r2SCAN predicts that the neutral Sb_Sn defect in Pd₃AuSn₂Sb₆ [R-3, #148] (supercell of 24 atoms) has a mean outward shift of the defect site's first shell of neighbours of -0.011 Å and a largest shift of a host atom of 0.021 Å.